DFT results

Q: What does HSE06 (CP2K, on a learned potential's structure, auxiliary basis: admm-tz2p) give for germanium diffusing by the Si(0)-Si(III)-O route at the boundary between (110)-oriented silicon and SiO2 (model D, entry 12, 2.36 Å Si-Si bond, 127° Si-O-Si angle)?
A: The ΔE of the hop is 3.89 eV.

Task: estimate the r2SCAN (CP2K, relaxed, arrangements: 3) result for selenium migrating along Si⁴⁺-O-Al across site 1 (Si-O-Si = 119°) of amorphous SiO2 model A with aluminum in place of one Si⁴⁺, an applied strain of -2.1% and total charge -1.
Answer: ΔE of the hop -0.410 eV

Q: What does HSE06 (CP2K, on relaxed structures, arrangements: 3) give for Pb moving from Si²⁺ to Si⁴⁺ across S-substituted O site 26 (159° Si-O-Si angle) at the rough interface of SiO2 on (001)-oriented Si?
A: The ΔE of the hop is 0.140 eV.

Task: estimate the HSE06 (CP2K, on a learned potential's structure) result for Si migration along the Si⁰-Si³⁺-O path at the Si(110)/SiO2 interface (model A, entry 7, Si-Si bond length 2.34 Å, Si-O-Si bond angle 131°).
Answer: ΔE of the hop 0.130 eV

Q: What does HSE give for the Si⁴⁺–S–Si⁴⁺ diffusion path of germanium (sulfur in place of oxygen, charge state +1) across site 9 (Si–O–Si bond angle 129°) in a-SiO2 structure B at an applied strain of -3.9%?
A: The ΔE of the hop is 0.150 eV.

Q: What does r2SCAN (VASP, relaxed, repeats: 2x1x1, spin orbit: False) give for Ga hopping along Si⁰-Si²⁺-O at a Si(001)/SiO2 interface, model A (entry 32: Si-Si 2.36 Å, Si-O-Si 142°)?
A: The ΔE of the hop is -0.440 eV.

Q: What does r2SCAN (VASP, relaxed, arrangements: 3) give for P migration along Si³⁺–O–Si⁴⁺ in a-SiO2 with an O vacancy (across bridge 4, Si–O–Si angle 119°, charge state +1)?
A: The ΔE of the hop is 0.500 eV.

Q: What does r2SCAN (VASP, relaxed, mesh: 1, repeats: 2x1x1) give for sulfur migrating over Si³⁺–O–Si⁴⁺ bridge no. 45 (Si–O–Si = 151°) in Si(111)/SiO2 interface model E?
A: The ΔE of the hop is 0.600 eV.

Task: estimate the HSE06 (VASP, on relaxed structures, repeats: 2x1x1) result for H migration in the +1 charge state along the Si⁰–Si²⁺–O path at the Si(001)/SiO2 interface under +1.0% strain (model A, entry 30, Si–Si distance 2.39 Å, Si–O–Si angle 141°).
Answer: ΔE of the hop 0.170 eV

Q: What does PET-MAD (a learned potential) give for B hopping along Si¹⁺-O-Si²⁺ at a thick rough Si(001)/SiO2 interface, model C (across 20: Si-O-Si 143°)?
A: The ΔE of the hop is 0.440 eV.

Q: What does HSE06 (VASP, on relaxed structures, arrangements: 3, mesh: 3) give for an elementary Ge diffusion step along the Si⁰–C–O linkage (substitutional C at the Si²⁺ position) at the interface between (001)-oriented silicon and SiO2, strained by +4.0% (structural model B, entry 12, with Si–Si of 2.34 Å and Si–O–Si of 138°)?
A: The ΔE of the hop is -2.94 eV.

Q: What does HSE give for C migration along O–Hf–NH (Hf substituting for Si⁴⁺ and NH for O) at the Si(110)/SiO2 interface (model A, site 10, Si–O–Si angles 131° and 138°)?
A: The ΔE of the hop is -1.97 eV.

Q: What does r2SCAN (VASP, relaxed, arrangements: 3) give for O hopping along CH2(for O)-Si⁴⁺-CH2(for O) at a Si(001)/SiO2 interface, model A (around 10: Si-O-Si 134° and 118°) at +7.0% strain?
A: The ΔE of the hop is -0.440 eV.

Task: estimate the r2SCAN (CP2K, relaxed, arrangements: 3, cutoff ry: 1600, force limit: 0.015) result for the sulfur diffusion step across site 2 (Si–O–Si = 117°) of amorphous SiO2 network model B at a strain of -2.1% and a charge of -1, following Si(IV)–O–Al with Al substituted for Si(IV).
Answer: ΔE of the hop -0.150 eV

Task: estimate the HSE06 (CP2K, on relaxed structures, arrangements: 3) result for the Si(0)-Si(+2)-NH diffusion step of Ge at the (001)-oriented Si/SiO2 interface (NH instead of O, structural model A, entry no. 19, 2.35 Å Si-Si bond, 139° Si-O-Si angle).
Answer: ΔE of the hop -0.330 eV

Q: What does HSE06 (CP2K, on relaxed structures, auxiliary basis: admm-tzp, force limit: 0.02, mesh: 1) give for an elementary hydrogen diffusion step via P–Si⁴⁺–O around site 40 of the amorphous SiO2 network (model E, substitutional P at one O position, 123° and 119° Si–O–Si angles)?
A: The ΔE of the hop is 1.92 eV.

Task: estimate the HSE06 (VASP, on a learned potential's structure) result for N hopping along O-Si⁴⁺-O in amorphous SiO2, model A (around 78: Si-O-Si 137° and 132°).
Answer: ΔE of the hop -0.360 eV

Q: What does HSE give for carbon moving from the NH-substituted O site past Si⁴⁺ to O at the interface between Si(001) and SiO2 (model A, Si–O–Si angles of 148° and 148° around site 28)?
A: The ΔE of the hop is 0.940 eV and the Em is 2.77 eV.

Task: estimate the HSE06 (VASP, on relaxed structures, arrangements: 3) result for B diffusion via Si⁰–Ge–O (substitutional Ge on the Si²⁺ site) at the SiO2/Si(001) interface (model A, entry 32, d(Si–Si) = 2.36 Å, ∠Si–O–Si = 142°) at strain ε = -5.0%.
Answer: ΔE of the hop -0.730 eV

Task: estimate the r2SCAN (CP2K, relaxed, arrangements: 6, force limit: 0.015, spin orbit: False) result for the Si(0)-Si(+3)-O diffusion step of As at the (001)-oriented Si/SiO2 interface (structural model A, entry no. 5, 2.33 Å Si-Si bond, 131° Si-O-Si angle).
Answer: ΔE of the hop 2.75 eV

Task: estimate the HSE06 (VASP, on relaxed structures, arrangements: 3, cutoff ev: 600, fock grid: Normal, mesh: 1) result for Al hopping along Si⁴⁺-O-Si⁴⁺ in amorphous SiO2, model B (across 27: Si-O-Si 137°).
Answer: ΔE of the hop -0.01 eV

Task: estimate the HSE06 (CP2K, on relaxed structures) result for Si hopping along Si⁰-Si²⁺-NH(for O) at a Si(001)/SiO2 interface, model A (entry 21: Si-Si 2.36 Å, Si-O-Si 139°).
Answer: ΔE of the hop -0.520 eV

Task: estimate the r2SCAN (VASP, on a learned potential's structure, cutoff ev: 600, mesh: 3, spin orbit: False) result for Ge migration along Si⁰–Ge–CH2 (Ge substituting for Si³⁺ and CH2 for O) at the Si(110)/SiO2 interface (model G, entry 7, Si–Si distance 2.42 Å, Si–O–Si angle 128°) under +4.0% strain.
Answer: ΔE of the hop 0.04 eV

Task: estimate the r2SCAN (VASP, relaxed, arrangements: 3) result for Sb hopping along Si³⁺-O-Si⁴⁺ at a Si(110)/SiO2 interface, model C (across 5: Si-O-Si 132°).
Answer: ΔE of the hop 0.130 eV

Q: What does HSE give for carbon migrating across the O–Si(IV)–O unit around site 79 in SiO2 glass (model A, 137° and 138° Si–O–Si bridges)?
A: The ΔE of the hop is 0.02 eV and the Em is 2.84 eV.

Q: What does PET-MAD (a learned potential, repeats: 2x2x1) give for P migration along O-Si⁴⁺-CH2 (CH2 substituting for O) at the Si(111)/SiO2 interface (model A, site 36, Si-O-Si angles 159° and 132°)?
A: The ΔE of the hop is -0.190 eV.

Q: What does r2SCAN (CP2K, relaxed, arrangements: 3) give for the Si(III)-Ge-Si(IV) migration pathway for silicon at the SiO2/Si(001) interface (Ge substituted for O, model A, across 2, Si-O-Si = 124°)?
A: The ΔE of the hop is 0.240 eV.

Q: What does PET-MAD (a learned potential) give for Te hopping along O-Si⁴⁺-AlH(for O) at a Si(001)/SiO2 interface, model B (around 30: Si-O-Si 153° and 157°)?
A: The ΔE of the hop is -2.24 eV and the Em is 0.16 eV.

Q: What does HSE06 (CP2K, on relaxed structures) give for Si migration along the CH2–Si⁴⁺–O path (CH2 substituting for O) at the Si(001)/SiO2 interface (model B, around site 19, Si–O–Si angles 145° and 144°)?
A: The ΔE of the hop is 1.89 eV.

Task: estimate the HSE06 (VASP, on relaxed structures, arrangements: 2, mesh: 1, repeats: 2x1x1) result for oxygen diffusion through the O-Si⁴⁺-O unit at site 1 of a-SiO2 model E (Si-O-Si bond angles 112° and 160°).
Answer: ΔE of the hop -0.220 eV

Q: What does r2SCAN (VASP, relaxed, arrangements: 8, spin orbit: False) give for B migration along Se–Si⁴⁺–O (Se substituting for O) at the Si(001)/SiO2 interface (model B, around site 27, Si–O–Si angles 153° and 144°)?
A: The ΔE of the hop is 1.23 eV.

Task: estimate the r2SCAN (CP2K, relaxed, cutoff ry: 1200, force limit: 0.02) result for lithium diffusion via the O–Si⁴⁺–O path around site 22 (∠Si–O–Si = 150° and 152°) in Si(001)/SiO2 interface model B with a net charge of +1.
Answer: ΔE of the hop -0.540 eV